Crystal; Space group; Method; Remark; Result
Y2SeO5; Aem2; rVV10; without LO-TO splitting; highest zone-center phonon 762 cm⁻¹
SrCaMgPBi; Cmc21; LDA; -; volume 27.5 Å³ per atom